formula, case, functional, remark, isotropic hyperfine coupling a_iso(¹H) [MHz], ¹H hyperfine coupling tensor principal component (smallest in magnitude) [MHz], principal value of A(¹H) with the second-largest magnitude [MHz], principal ¹H hyperfine coupling constant of greatest magnitude [MHz]
amorphous InGaZnO4 (cooled at 270 K/ps), "H atom (neighbours Zn at 1.69 Å (which has 4 O), In at 1.78 Å (4 O); nearest O at 2.60 and 2.62 Å) at an O vacancy holding one H (charge 0; as H on metal; the missing O was bonded to 2 In, 1 Ga and 1 Zn; nearest metals In at 2.1 Å, Zn at 2.2 Å, In at 2.3 Å, Ga at 3.2 Å and Ga at 3.4 Å)", r²SCAN, not checked against measurements; a learned potential made the glass; it may ionize in a larger cell; this form is never the stable one in HSE06, 54, 52.3, 52.4, 57.4